We ran PBEsol on rescaled r2SCAN geometries on N at a vacancy trap site in Nb [#229] (exposed to N2 gas at 1 bar, equilibrium vacancy population, compound formation suppressed) (remark: not checked against measurements) and found that its log10 of the nitrogen solubility (atoms per host atom) at 800 °C is -2.3.
We ran r2SCAN+rVV10 on r2SCAN geometries on cleavage through a sheet of Sb on Al sites in the (111) plane of Al [Fm-3m] (3.63 Sb per nm² or 1 per 4 primitive cells of the plane, neutral cell, cut between atomic planes 2.30 Å apart) (remark: the same calculation in r2SCAN missed its lab check) and found that its change in relaxed cleavage energy per antimony atom (energy of segregation from the crystal to the cleaved surface, negative means embrittlement) is -1.44 eV and its relative change in relaxed W_sep vs. the pure crystal is -37.9 %.
We ran r2SCAN+rVV10 on W(NtBu)2(NMe2)2 adsorbed on β-Si3N4(0001) with 6.0 NH2 and 6.0 NH per nm² (coverage 0.67 × 10¹⁴ cm⁻², molecular state) and found that its adsorbate net charge from Bader analysis is -0.01 e and its change in vacuum level on adsorption is -0.06 eV.
When a Si dangling bond bonded to two Si atoms and one O atom near the SiO2/strained Si0.75Ge0.25(001) interface, Si0.75Ge0.25 at the in-plane lattice constant of Si (distance from interface 2 into the Si0.75Ge0.25: 0.8 Å) is calculated with HISS (remark: one site in one model; the same calculation in HSE06 failed its lab check on Si and SiC), the thermodynamic charge-state transition energy (+1/0) from the valence band top of Si0.75Ge0.25 is 0.42 eV.